First-principles data

Task: estimate the r2SCAN+rVV10 result for a neutral In atom on Si's site in clean Si(001)-2×1 surface, top layer P (simulation cell of area 2.36 nm²).
Answer: mean length of the In atom's bonds to the host (in the second atomic layer) 2.58 Å, mean length of the In atom's bonds to the host (in the third atomic layer (between the dimer rows)) 2.56 Å, mean length of the In atom's bonds to the host (in the fourth atomic layer (between the dimer rows)) 2.55 Å, mean length of the In atom's bonds to the host (in the fourth atomic layer (under a dimer row)) 2.48 Å, mean length of the In atom's bonds to the host (in the sixth atomic layer) 2.53 Å and mean length of the In atom's bonds to the host (in the ninth atomic layer) 2.53 Å

Task: estimate the r2SCAN+rVV10 result for an unsupported 10-cation-layer slab model of the rutile (P42/mnm) GeO$_{2}$ (001) surface (2×2 supercell, 8 H$_{2}$O adsorbed on each surface per 78 Å² cell) (remark: not checked against measurements).
Answer: mean QTAIM charge of the cations in cation plane 1 from the surface (top and bottom averaged) 2.58 e, mean QTAIM charge of the cations in cation plane 2 from the surface (top and bottom averaged) 2.60 e, mean QTAIM charge of the cations in cation plane 3 from the surface (top and bottom averaged) 2.59 e, mean QTAIM charge of the cations in cation plane 4 from the surface (top and bottom averaged) 2.59 e and mean QTAIM charge of the cations in cation plane 5 from the surface (top and bottom averaged) 2.59 e

Task: estimate the r2SCAN+rVV10 result for the reaction Al-O + NH3 → Al-NH2 + H-O of one molecule with one Al-O bond in a-LaAlO$_{3}$ (for a representative 1.76 Å bond between the Al under attack (bound to 4 O) and the leaving-group O (bound to 2 Al and 1 La, at 120° and 134° to the bond)) (remark: this method missed its lab check on reaction energies; a learned potential made the glass; other bonds change too; the search is unsure in glasses with a metal; the attacked bond doesn't fully break).
Answer: product-state energy with the free molecule plus empty glass as the zero of energy (negative = more stable) 1.23 eV

Q: What does RPBE//r2SCAN+rVV10 give for the ligand transfer F* + TiCl4 → Cl* + TiFCl3, which hands Cl to a top Zr atom (originally bonded to 5 F and 3 O; already with 2 Cl in place of as many F) on fluorinated (-111) surface of monoclinic ZrO$_{2}$ with 18.0 F atoms per nm² (cell area 1.33 nm²) (remark: r2SCAN+rVV10 missed its lab check on barriers; a lower path may exist; other bonds change too; the saddle covers only part of the step; the starting surface has a lower form; the surface is metastable, as it has a lower form)?
A: The energy of the transition state relative to the isolated reactants is 1.38 eV.

Q: What does HSE06 + transition-state theory with a kT/h prefactor give for a regular Si-O bond in the near-interface region of SiO$_{2}$ on the (1-100) surface of GaN (1.3 Å into the amorphous SiO2 from interface 1, total charge 0, reaction: Si-O + H2O → Si-OH + H-O) (remark: one path at one site in one model; the bonds that change differ from those named; may include a change elsewhere in the stack; not checked against measurements)?
A: The log10 of the ZPE-corrected forward rate constant in s⁻¹ at 125 °C is -13.1, the log10 of the ZPE-corrected forward rate constant in s⁻¹ at 400 °C is -2.2, the log10(k$_{rev}$/s⁻¹) with zero-point energy correction at 125 °C is -17.6 and the log10(k$_{rev}$/s⁻¹) with zero-point energy correction at 400 °C is -4.9.

Task: estimate the r2SCAN+rVV10 result for the reaction H2(g) + CH3* → H* + CH4(g) (exchange with a surface group; the molecule's H atom bonds to the surface group's C atom, and the rest of the molecule stays on the surface) at a surface Ga atom at the trench's edge on otherwise pristine GaAs(001)-(2×4)β2 (H adsorbed on a neighbouring As atom, 2.55 nm² slab cell) (remark: not checked against measurements).
Answer: activation barrier relative to the adsorbed state 1.44 eV, apparent activation energy (TS relative to the separated reactants) 1.35 eV, E$_{a}$,rev (from adsorbed products) 1.38 eV and effective energy barrier including the desorption step (largest climb from any state to any later state) 1.44 eV

Q: What does PBEsol ΔSCF on HSE06 geometries give for an Al atom (bonded to 4 O at 1.72 to 1.77 Å; 2.0 Å from the defect's centre; 1.1 Å into the amorphous Al2O3 from the interface) at an O vacancy (charge +2; 0.5 Å into the amorphous Al2O3 from the interface) in a stack of a-ZrO$_{2}$/a-Al$_{2}$O$_{3}$ stack (remark: atoms' shifts narrowly missed their lab check; one small model of the interface; includes a wider rearrangement of the stack; the frozen core made Al's shifts 12% off in test molecules)?
A: The Al 2p core-level shift (CLS) referenced to the same atom in the defect-free cell is 0.28 eV, the initial-state Al 2p binding energy shift relative to the same atom in the defect-free structure is 0.33 eV and the final-state contribution to the Al 2p core-level shift relative to the same atom without the defect is -0.05 eV.

Task: estimate the DFT (r2SCAN) result for interstitial Ir in amorphous Na$_{2}$Si$_{2}$O$_{5}$ (total cell charge 0, mean over cells of the lowest-energy site) (remark: not checked against measurements; a learned potential made the glass).
Answer: incorporation energy with respect to bulk Ir 3.83 eV and solution energy with a gas-phase Ir atom as reference -3.27 eV